LDA predicts that tetragonal Zr2MnIr2NiAl2 (P-4m2, No. 115) has a near-Fermi-level density of states (DOS, window half-width ≈ 0.2 eV) of 0.540 states/eV per atom. PET-OMat-S (machine-learned potential) gives cubic HfCoNi4 (F-43m, No. 216) a lowest zone-centre optic mode frequency (negative when imaginary) of 90.63 cm-1. r2SCAN0 gives HfSn2ZrSe8 (P3m1) a computed minimum vertical band gap of 2.563 eV. r²SCAN gives PdNi2In (I-4m2) a D_calc of 10.14 g/cm³, a mean nearest-neighbour distance of 2.676 Å, an a-axis lattice constant of 3.879 Å, a c-axis length of 7.373 Å and an average distance from the Pd site to its 12 nearest neighbors of 2.698 Å. PBEsol+SOC predicts that trigonal PdCo2PtGe2 (P3m1, No. 156) has a near-Fermi-level density of states (DOS, window half-width ≈ 0.2 eV) of 0.771 states/eV per atom. rev-vdW-DF2 predicts that tetragonal CuSn2Zn3O6 (P4mm, No. 99) has a reflectance (589 nm) of 20.95 %, a real part of the complex refractive index at 589 nm of 2.597, an extinction coefficient at 589 nm of 0.450, a real part of the complex refractive index at 193 nm of 1.802 and an extinction coefficient at 193 nm of 1.404. MACE-MPA-0 (machine-learned potential) gives CoAg3Sn4 (P-3m1) an isotropic shear modulus μ (Hill approximation) of 18.08 GPa, a Hill Young's modulus EH of 49.42 GPa, an elastic constant C11 of 79.66 GPa, an elastic constant C12 of 58.27 GPa, an elastic constant C13 of 45.00 GPa and an elastic constant C33 of 102.0 GPa. GGA-PBEsol predicts that SnGeAs2 (I-42d) has a formation energy per atom of 0.14 eV per atom. r²SCAN predicts that rhombohedral Au2AgSn4 (R-3m, No. 166) (3 GPa) has a near-Fermi-level density of states (DOS, window half-width ≈ 0.2 eV) of 0.371 states/eV per atom. PBEsol+DMFT gives SrRuO3 (I4/mcm) (at 3 GPa) a largest persistent d-electron local moment in the paramagnet of 1.174 μB, a max. d-shell μ_inst of 1.834 μB and a mass enhancement factor of 2.522. r²SCAN predicts that monoclinic La2AlLuO6 (Pm, No. 6) has an electron effective mass of 0.55 m0. r²SCAN gives orthorhombic LiMgFeO3 (Imm2, No. 44) (ε_[001] = +0.75%, uniaxial) an a-axis lattice constant of 2.953 Å, a lattice parameter b of 4.068 Å, a c-axis length of 8.988 Å, a D_calc of 4.154 g/cm³, a mean nearest-neighbour distance of 2.033 Å and a smallest first-neighbour distance of oxygen of 2.026 Å.